Computed values

When atomic F adsorbed on Si-terminated tetragonal WSi₂(112) precovered with 12.1 F per nm² (lateral cell area: 1.24 nm²) is calculated with rev-vdW-DF2 (remark: this method missed its lab check on clean surfaces; the surface itself rearranges; the layer has a lower arrangement that the search missed; the search may have missed a lower arrangement of the layer; may include a further rebuilding of the surface), the E_ads (negative if bound) is -4.75 eV and the shift in adsorption energy vs. the clean surface (positive if weaker) is 0.91 eV. When RuCl₄* on Al-terminated RuAl(100) precovered with 14.9 Al*/nm² (lateral cell area: 1.07 nm²) is calculated with rev-vdW-DF2 (remark: this method missed its lab check on clean surfaces; an adsorbed state may be short-lived; the layer is metastable), the E_ads (negative if bound) is -5.81 eV and the shift in adsorption energy vs. the clean surface (positive if weaker) is 1.03 eV. We ran RPBE-D3//r2SCAN+rVV10 on GaEt3 adsorbed on bare Cu2O(111) (coverage 0.81 per nm², intact) (remark: not checked against measurements; partly dissociated, with a bond stretched by over 18%; at best metastable, as a reacted form is lower in r2SCAN+rVV10) and found that its adsorption energy E_ads (negative = exothermic) is -2.14 eV. We ran rev-vdW-DF2 on SiH3CH3 adsorbed on Ru/Si-terminated CsCl-type RuSi(110) precovered with 13.4 O per nm² (0.97 nm² cell) (remark: this method missed its lab check on clean surfaces; the surface itself rearranges; the layer rearranges into a lower form than its reference; it may split as it lands; may include a further rebuilding of the surface) and found that its E_ads (negative if bound) is -0.29 eV. When BCl₃ adsorbed on the bare (111) facet of Ag (non-dissociative adsorption, θ = 0.87 nm⁻²) is calculated with vdW-DF2 (remark: the same calculation in r2SCAN+rVV10 missed its lab check), the adsorption energy E_ads (negative = exothermic) is -0.32 eV. We ran r2SCAN+rVV10 on dicobalt hexacarbonyl tert-butylacetylene adsorbed on bare TiN(111), ending in Ti (coverage 0.68 per nm², intact) (remark: this method missed its lab check; partly dissociated, with a bond stretched by over 18%; may include a change of the slab's magnetic state; the slab's magnetism is unchecked; the slab's magnetism is probably much exaggerated; at best metastable, as a reacted form is lower in r2SCAN+rVV10) and found that its adsorption energy E_ads (negative = exothermic) is -13.27 eV. When NF₃ at the mono-Cl-terminated Si(111) surface, one Cl per topmost Si (non-dissociative adsorption, θ = 0.87 nm⁻²) is calculated with RPBE-D3//r2SCAN+rVV10 (remark: not checked against measurements), the adsorption energy E_ads (negative = exothermic) is -0.07 eV. When H₂ adsorbed on an IrSi(011) slab (axes b < a < c), Si-terminated and precovered with 12.7 H per nm² (lateral cell area: 1.57 nm²) is calculated with RPBE//rev-vdW-DF2 (remark: the same calculation in rev-vdW-DF2 missed its lab check on clean surfaces), the E_ads (negative if bound) is 0.03 eV and the shift in adsorption energy vs. the clean surface (positive if weaker) is 0.01 eV. We ran RPBE//rev-vdW-DF2 on AlH3(N(CH3)3) adsorbed on Al/Rh-terminated RhAl(110) precovered with 11.9 F per nm² (1.01 nm² cell) (remark: the same calculation in rev-vdW-DF2 missed its lab check on clean surfaces; the surface itself rearranges; the layer rearranges into a lower form than its reference; an adsorbed state may be short-lived; it may split as it lands; the layer has a lower arrangement that the search missed; may include a further rebuilding of the surface) and found that its E_ads (negative if bound) is -3.04 eV. We ran optB88-vdW//rev-vdW-DF2 on SiH₃Cl/Mo₃Si(110) (Si termination, N(CH₃)₂ precoverage 3.7 nm⁻²) (lateral cell area: 1.35 nm²) (remark: the same calculation in rev-vdW-DF2 missed its lab check on clean surfaces; an adsorbed state may be short-lived; the search may have missed a lower arrangement of the layer) and found that its E_ads (negative if bound) is -1.21 eV and its shift in adsorption energy vs. the clean surface (positive if weaker) is 0.23 eV. When NO adsorbed on the Ru(0001) surface with 2.5 preadsorbed acetylacetonate ligands per nm² (1.59 nm² cell, acac: acetylacetonate) is calculated with optB88-vdW//rev-vdW-DF2 (remark: the same calculation in rev-vdW-DF2 missed its lab check on clean surfaces), the E_ads (negative if bound) is -2.79 eV. We ran optB88-vdW//rev-vdW-DF2 on adsorbed IrO₃ on Ir(100) (remark: the same calculation in rev-vdW-DF2 missed its lab check; some starts fell apart, so it may be short-lived) and found that its E_ads (negative if bound) is -3.90 eV and its E_form (ref. Ir(s), H₂O(g), H₂(g)) is 2.41 eV. When AlCl₃ on Me-amd-precovered Al/Sc-terminated Al₃Sc(111) (2.5 Me-amd/nm²) (2.03 nm² cell, Me-amd: N,N'-dimethylacetamidinate) is calculated with RPBE//rev-vdW-DF2 (remark: the same calculation in rev-vdW-DF2 missed its lab check on clean surfaces; the layer rearranges into a higher form than its reference, and a lower one may exist), the E_ads (negative if bound) is 0.28 eV. When F₂ adsorbed on low-cristobalite SiO₂(101) with a surface F density of 4.9 nm⁻² (non-dissociative adsorption, θ = 0.61 nm⁻²) is calculated with r2SCAN+rVV10 (remark: not checked against measurements), the adsorption energy E_ads (negative = exothermic) is -0.19 eV. We ran rev-vdW-DF2 on I adatom on Si-terminated NiSi₂(111) at an I precoverage of 6.9 nm⁻² (lateral cell area: 1.15 nm²) (remark: this method missed its lab check on clean surfaces) and found that its E_ads (negative if bound) is -2.05 eV and its shift in adsorption energy vs. the clean surface (positive if weaker) is 0.47 eV. We ran r2SCAN+rVV10 on Hf(NEtMe)4 adsorbed on bare bixbyite In2O3(111) (coverage 0.56 per nm², intact) (remark: not checked against measurements) and found that its adsorption energy E_ads (negative = exothermic) is -3.17 eV. We ran r2SCAN+rVV10//rev-vdW-DF2 on C6H8 (1,3-cyclohexadiene) adsorbed on Mo(110) precovered by 3.6 PF₃ per nm² (1.12 nm² cell, chd: 1,3-cyclohexadiene) (remark: the same calculation in rev-vdW-DF2 missed its lab check on clean surfaces) and found that its E_ads (negative if bound) is -3.01 eV and its shift in adsorption energy vs. the clean surface (positive if weaker) is 0.03 eV. When H₂O adsorbed on the Rh(211) surface with 1.7 preadsorbed acetylacetonate ligands per nm² (1.78 nm² cell, acac: acetylacetonate) is calculated with r2SCAN+rVV10//rev-vdW-DF2 (remark: the same calculation in rev-vdW-DF2 missed its lab check on clean surfaces; the slab's lower magnetic state isn't used), the E_ads (negative if bound) is -1.02 eV. When SiH₂Cl₂ adsorbed on the bare (111) facet of Au (non-dissociative adsorption, θ = 0.86 nm⁻²) is calculated with vdW-DF2 (remark: the same calculation in r2SCAN+rVV10 missed its lab check; the real surface's reconstruction is left out), the adsorption energy E_ads (negative = exothermic) is -0.36 eV. When H₂O₂ on hydroxylated monoclinic HfO₂(001) with 7.6 bridging OH per nm² (non-dissociative adsorption, θ = 0.95 nm⁻²) is calculated with r2SCAN+rVV10 (remark: not checked against measurements), the adsorption energy E_ads (negative = exothermic) is -1.29 eV. When Cl(ads) on tetragonal MoSi₂(112) with Si termination and 6.5 Br(ads) per nm² already present (lateral cell area: 1.24 nm²) is calculated with r2SCAN+rVV10//rev-vdW-DF2 (remark: the same calculation in rev-vdW-DF2 missed its lab check on clean surfaces; the surface itself rearranges; the layer has a lower arrangement that the search missed), the E_ads (negative if bound) is -3.26 eV and the shift in adsorption energy vs. the clean surface (positive if weaker) is 0.62 eV. We ran RPBE//rev-vdW-DF2 on Al(C₂H₅)₃/Al-terminated θ-CuAl₂(001) with 1.1 hfac nm⁻² preadsorbed (1.83 nm² cell, hfac: hexafluoroacetylacetonate) (remark: the same calculation in rev-vdW-DF2 missed its lab check on clean surfaces; the surface itself rearranges) and found that its E_ads (negative if bound) is 0.43 eV. When B2H6 adsorbed on fluorinated rutile TiO2(110), with 5.2 terminal F and 5.2 bridging F per nm² (coverage 0.87 per nm², intact) is calculated with ωB97M-V//r2SCAN+rVV10 (remark: not checked against measurements; depends on the slab's thickness; the surface is metastable, as it has a lower form; at best metastable, as a reacted form is lower in r2SCAN+rVV10), the adsorption energy E_ads (negative = exothermic) is -0.23 eV. We ran rev-vdW-DF2//r2SCAN+rVV10 on SiMe3Cl adsorbed on amorphous Si3N4 with 4.3 F and 4.3 NH per nm² (non-dissociative adsorption, θ = 0.86 nm⁻²) (remark: not checked against measurements; one small patch, and a learned potential made the glass; the surface is metastable, as it has a lower form) and found that its adsorption energy E_ads (negative = exothermic) is -0.57 eV.